* rutile SnO2 in P42/mnm, C on O's site, charge +2: r2SCAN meta-GGA (remark: such values missed their lab check, which had only other elements) initial-state Sn 3d core-level shift ΔEB with respect to the perfect crystal for the atom at 0.8 Å from the defect centre 0.81 eV, initial-state Sn 3d core-level shift ΔEB with respect to the perfect crystal for the atom at 3.1 Å from the defect centre 0.88 eV, initial-state Sn 3d core-level shift ΔEB with respect to the perfect crystal for the atom at 3.2 Å from the defect centre 1.05 eV, initial-state Sn 3d core-level shift ΔEB with respect to the perfect crystal for the atom at 3.5 Å from the defect centre 0.88 eV, initial-state Sn 3d core-level shift ΔEB with respect to the perfect crystal for the atom at 4.5 Å from the defect centre 0.99 eV